DFT results

With LAK with a full core hole on r2SCAN geometries, we obtain for an O atom (neighbours In at 2.07 Å (which has 5 O), In at 2.13 Å (5 O), In at 2.16 Å (6 O)) in amorphous InGaZnO_x (In/Ga/Zn molar ratio 4/2/3) (1 eV broadening applied, energies calibrated with the experimental ZnO peak, for defect-free quenched realization 3 after reorganising to a lower-energy structure) (remark: not checked against measurements; a learned potential made the glass) a X-ray absorption cross-section σ at O K-edge peak 1 of 3 of 1.18 Mb, a X-ray absorption cross-section σ at the 2nd of 3 O K-edge peaks of 0.55 Mb and an oxygen K-edge X-ray absorption cross section at peak 3 of 3 of 0.41 Mb.
With transition-state theory on rev-vdW-DF2//r2SCAN+rVV10, we obtain for the reaction [C4H7O]* + Hf(NMe2)4 → NMe2* + [C4H7O]Hf(NMe2)3* (Hf(NMe2)4 = tetrakis(dimethylamido)hafnium) at a full inhibitor layer of butanal (bound by butanal → C4H7O* + ½ H2; 5.6 per nm²) on bare (100) face of TiN (10 Pa gas pressure, 1.78 nm² cell) (remark: not checked against measurements; from a constrained structure, not a true saddle; the final products' energy is unknown; with estimated vibrations) a log10 of the site-normalized net reaction rate in s⁻¹ at 150 °C, with competing channels neglected of -47.7, a log10 of the site-normalized net reaction rate in s⁻¹ at 250 °C, with competing channels neglected of -40.0 and a log10 of the site-normalized net reaction rate in s⁻¹ at 350 °C, with competing channels neglected of -34.8.
Calculations on a substitutional nitrogen dopant adjacent to a hydrogen interstitial defect in Si (silicon) (charge 0, atom: N with 3 Si at 1.83 to 1.84 Å, part of the defect) with HSE06 ΔSCF on r2SCAN geometries (remark: such values missed their lab check; one k-point can split like atoms by about 0.3 eV) yield a N 1s core-level binding energy shift relative to substitutional N on the Si site in charge state -1 of 0.53 eV.
Calculations on Te diffusion in bulk fcc Ag with r2SCAN meta-GGA (remark: this method missed its lab check) yield a migration barrier of the Te_Ag–V_Ag complex of 0.67 eV.
Calculations on COOH* → COH* + O* on Ni(111) with r2SCAN+rVV10//rev-vdW-DF2 (remark: the same calculation in rev-vdW-DF2 missed its lab check) yield a transition-state energy relative to the adsorbed reactant of 1.13 eV.
Calculations on an O atom (bonded to 3 In and 1 Zn at 2.01 to 2.27 Å) in amorphous InZnO_x (In/Zn = 1/1) (sample 1, generated by quenching, no defect introduced) with r2SCAN with semicore states (remark: such values missed their lab check; a learned potential made the glass) yield a ¹⁷O C_Q of 0.94 MHz.
With r2SCAN+rVV10, we obtain for the reaction SiMe2(nOct)(NMe2) → C12H28NSi* + H* (by C-H scission; SiMe2(nOct)(NMe2) = (dimethylamino)dimethyl(octyl)silane) on clean copper (111) surface (1.48 nm² supercell) (remark: crowded by its periodic images) a qB(reacting Cu, TS) from Bader charge analysis of 0.17 e, a qB(reacting C, TS) from Bader charge analysis of -0.97 e and a qB(reacting H, TS) from Bader charge analysis of -0.10 e.
With scalar-relativistic r2SCAN, we obtain for an isolated pair of neutral Na and Os atoms (lowest electronic state found, the interaction energy over the bare nuclei's repulsion) (remark: not checked against measurements; lacks spin-orbit coupling, which matters here) an interatomic screening function at 1.5 Å separation of 0.00137, an interatomic screening function at 1.6 Å separation of 0.000999, an interatomic screening function at 1.8 Å separation of 0.000424, an interatomic screening function at 2 Å separation of 8.33e-05, an interatomic screening function at 2.2 Å separation of -0.000124 and an interatomic screening function at 2.4 Å separation of -0.000245.
With r2SCAN+rVV10, we obtain for polar orthorhombic (Pca21) Hf0.5Zr0.5O2 with Y on 6.25% of the cation sites and compensating vacancies on 1.56% of the O sites ((111) film at +2% biaxial strain, one quasi-random Hf15Zr15Y2O63 cell, uniform polarization reversal with the polar and spacer layers swapping roles) (remark: not checked against measurements) a transition-state energy for polarization switching, relative to the initial polar state of 28.5 meV per formula unit, a ΔE(reversed − initial), same dopant site occupancy of 9.5 meV per formula unit, a half the switched polarization along c of 42.7 μC cm⁻² and a spontaneous polarization along the film normal of 24.2 μC cm⁻².
With ωB97X-D3(BJ), we obtain for gaseous InEt(hmds)⁻ (singlet, anion of: (bis(trimethylsilyl)amido)(ethyl)indium) a distance from central In to ligand C of 2.302 Å, a distance between In and N of 2.321 Å and an angle subtended at In by C and N of 91 °.
With HSE06 on r2SCAN geometries, we obtain for an O atom (bonded to 2 In and 2 Zn; 3.95 Å from the defect) at interstitial H (charge +1; as a hydroxyl; nearest metals In at 2.6 Å, In at 2.7 Å, In at 2.7 Å, In at 2.8 Å and In at 3.0 Å) in amorphous In-Zn oxide (In:Zn = 5:1) (remark: such values missed their lab check; a learned potential made the glass; the sign means little, as η is near 1) a ¹⁷O C_Q of -1.88 MHz.
With ωB97M-V//ωB97X-D3(BJ), we obtain for the splitting of CuCl(C2H4)⁺ in vacuum into neutral CuCl and the C2H4 cation (remark: not checked against measurements; unsure, as CCSD(T) disagrees; the double hybrid and the other functionals disagree) a D(0 K) of 2.36 eV.
With LAK on r2SCAN geometries, we obtain for a Ga atom (bonded to 4 O at 1.82 to 1.88 Å) in amorphous InGaO_x (In/Ga = 1/5) (sample 2, generated by quenching, no defect introduced) (remark: such values missed their lab check; a learned potential made the glass) a ⁷¹Ga C_Q of -13.3 MHz.
Calculations on fluorine substituting for oxygen adjacent to silicon substituting for hafnium in ferroelectric orthorhombic hafnium oxide (lowest-energy configuration for each charge state) with HSE06 hybrid DFT (remark: not checked against measurements) yield a lowest eigenvalue of the elastic dipole tensor in charge state +1, with the Fermi level at the VBM (positive for lattice expansion) of -0.6 eV, a middle of the three eigenvalues of the elastic dipole P, charge state q = +1, Fermi level pinned at the VBM, P > 0 for expansion of 9.6 eV and a maximum eigenvalue of the elastic dipole tensor Pij for q = +1 and EF = E_VBM (positive = expansive) of 9.9 eV.
Calculations on an In atom (bonded to 6 O; 3.69 Å from the defect) at an O vacancy holding one H (charge -1; as H on metal; the missing O was bonded to 3 In; nearest metals In at 1.5 Å, In at 2.1 Å, In at 2.4 Å, Zn at 2.4 Å and In at 3.6 Å) in amorphous InZnO_x (In/Zn = 2/1) with HSE06 on r2SCAN geometries (remark: such values missed their lab check, which had only other elements; a learned potential made the glass; it may ionize in a larger cell; metals trap two of the electrons, and in HSE06 such forms are almost never as stable as charge +1; includes a lasting rearrangement of the glass) yield a ¹¹⁵In nuclear quadrupole coupling constant (C_Q) of 206 MHz.
With r2SCAN+rVV10, we obtain for a vacuum-separated Hf0.5Zr0.5O2 (-111) slab containing 5 cation layers and constructed from the monoclinic structure (space group P21/c) (Hf and Zr ordered in alternating planes, 1 × (O → 2 Cl) per face per 44 Å² surface cell) (remark: not checked against measurements) an average bond length of 2-fold coordinated Cl at the surface with the higher vacuum level of 2.65 Å, a mean net atomic charge from Bader analysis for chlorine bonded to 2 cations at the surface with the higher vacuum energy level of -0.68 e, an average bond length of 3-fold coordinated O at the surface with the higher vacuum level of 2.11 Å, a mean net atomic charge from Bader analysis for oxygen bonded to 3 cations at the surface with the higher vacuum energy level of -1.30 e, an average bond length of 4-fold coordinated O at the surface with the higher vacuum level of 2.18 Å and a mean net atomic charge from Bader analysis for oxygen bonded to 4 cations at the surface with the higher vacuum energy level of -1.34 e.